DFT results

According to r²SCAN, TlYO₃ (space group No. 185) has a static dielectric constant of 14.5.

According to r²SCAN+rVV10, the Cs₂AgGaBr₄Cl₂ (213) surface (space group No. 139) has a surface energy of 0.25 J/m².

According to a thermal average over PBEsol's bands (fitted to HSE06's), K2Ge2O3 (space group R-3m) (carriers: both) has a holes' conductivity mass on HSE06's bands of 0.299 mₑ.

At the r²SCAN+U level, NiPdO3 (space group R-3) shows a volume of 10.3 Å³ per atom.

According to r²SCANh, Sc2WO6 (space group P2/c) has a formation energy of -3.21 eV per atom.

According to HSE06, Ag₃Be₈Ga₂AlO₁₄ (space group No. 164) has a computed band gap of 2.37 eV.

At the AMSET without the carriers' screening of phonons (r²SCAN's bands fitted to HSE06's, with spin-orbit coupling) level, ZnRh2Se4 (space group Fd-3m) (temperature: 600, bands: hse06, carriers: electrons, doping: 19) shows a Seebeck coefficient with 10¹⁹ electrons per cm³ at 600 K by AMSET of -444 μV/K.

According to r²SCAN, ZnGaTiN₃ (space group No. 4) has a computed least direct gap of 3.13 eV.

According to r²SCAN+rVV10, Rb3KTe4 (space group Pbam) has a computed band gap of 0.40 eV.

At the r²SCAN level, the (111) surface of LaOs2B2 (space group Fddd) shows a work function of 2.97 eV.

According to the Boltzmann equation for a metal (r²SCAN, scaled by Ziman's formula, with PBEsol's spin-orbit correction), Hf₂B₂N (space group No. 194) (spin-orbit: if heavy) has a phonon-limited resistivity at 77 K by Ziman's formula in r2SCAN, with any correction for spin-orbit coupling of 2.87 μΩ cm.

At the r²SCAN+rVV10 level, Zr₃TiO₈ (space group No. 121) shows a formation energy of -3.68 eV per atom.

At the rev-vdW-DF2 level, (P₂Cl₂)(AsCl₃)₄ (space group No. 2) shows a net magnetic moment of 0.00 μB per atom.

According to r²SCAN+rVV10, Sm₆Ni₂₀As₁₃ (space group No. 174) (remark: 4f moments left out) has a net magnetic moment of 0.00 μB per atom.

At the rev-vdW-DF2 level, Nb₂Te₃ (space group No. 194) shows a computed band gap of 0.00 eV.

At the r²SCAN level, LiAuTl (space group P63/mmc) shows a volume of 20.3 Å³ per atom.

At the r²SCAN level, NaHg8 (space group I4/mmm) shows a formation energy of -0.11 eV per atom.

At the r²SCAN level, Dy₃NiAl₃Ge₂ (space group No. 189) (remark: 4f moments left out) shows a net magnetic moment of 0.00 μB per atom.

At the r²SCAN level, Ta2VRe2 (space group P4/mmm) shows a volume of 15.6 Å³ per atom.

At the r²SCAN level, Cu₆₄O (space group No. 38) shows a computed band gap of 0.00 eV.

At the r²SCAN+rVV10 level, GaAlSe₃ (space group No. 8) shows a formation energy of -0.83 eV per atom.

According to r²SCAN, Sn₃S₄ (space group No. 221) has a shear modulus of 26 GPa and a Young's modulus of 70 GPa.

According to HSE06, CsScBr₄ (space group No. 2) has a computed band gap of 4.48 eV.

According to r²SCAN, PbBiSbTe (space group No. 160) has a density of 7.90 g/cm³, an energy above competing phases of 34 meV/atom and a cohesive energy of 2.70 eV/atom.

According to linear response in r²SCAN, Ti₄VC₅ (space group No. 87) (spin-orbit: if heavy) has an electron-phonon coupling λ of 0.45.

According to r²SCAN+U, barium molybdate (space group No. 14) has a shear modulus of 16 GPa and a Young's modulus of 44 GPa.

At the HSE06+D3 level, InBS₂ (space group No. 140) shows a volume of 18.3 Å³ per atom.

At the r²SCAN+rVV10 level, Ba₄PdAs₂ (space group No. 9) shows a volume of 34.1 Å³ per atom.

According to r²SCAN, the CsAuSi₂Br₆ (110) surface (space group No. 205) has a surface energy of 0.09 J/m².

At the time-dependent r²SCAN level, Al3AsS6 (space group P63) shows a main peak of electron energy loss by TDDFT of 18.4 eV.

According to HSE06, Cs₂CdSnTe₄ (space group No. 15) has a computed least direct gap of 1.35 eV and a computed band gap with spin-orbit coupling of 1.22 eV.

At the HSE06 level, BaLaScZrO₆ (space group No. 146) shows a computed band gap of 5.60 eV.